DFT results

a single Re adatom on W(100) was studied in transition-state theory on r²SCAN+rVV10 (remark: this method missed its lab check on barriers; the slab's magnetism may be an artefact), where its adatom hop rate per path along the second-easiest diffusion direction at 25 °C equals 6.5e-29 s⁻¹, its adatom hop rate per path along the second-easiest diffusion direction at 100 °C equals 9.6e-21 s⁻¹, its adatom hop rate per path along the second-easiest diffusion direction at 250 °C equals 2e-11 s⁻¹ and its adatom hop rate per path along the second-easiest diffusion direction at 400 °C equals 2.9e-06 s⁻¹. Within transition-state theory on PBEsol, a single Pb adatom on Rh(110) (remark: the same calculation in r2SCAN+rVV10 missed its lab check on barriers) is found to have an adatom hop rate per path along the second-easiest diffusion direction at 25 °C of 3.7e-08 s⁻¹, an adatom hop rate per path along the second-easiest diffusion direction at 100 °C of 0.00032 s⁻¹, an adatom hop rate per path along the second-easiest diffusion direction at 250 °C of 9.7 s⁻¹ and an adatom hop rate per path along the second-easiest diffusion direction at 400 °C of 3000 s⁻¹.